Computed values

HfO2 (No. 29), pair made of hafnium-site magnesium and hafnium-site tantalum, charge 0, spin 1/2, about C1 symmetry, nucleus: O with 3 Hf at 2.05 to 2.15 Å, 2.76 Å from the atom with the most spin
functional: HSE06
remark: this charge is never the stable one; the electron may be partly the host's own
integrated p spin density inside the atomic PAW sphere: 0.021 electrons

alpha-Al2O3, pair made of aluminum-site germanium and aluminum-site hafnium, charge -1, spin 1/2, about C3 symmetry, nucleus: O with 4 Al at 1.86 to 1.98 Å, 3.02 Å from the atom with the most spin, mean of 3 alike
functional: HSE06
integrated p spin density inside the atomic PAW sphere: 0.010 electrons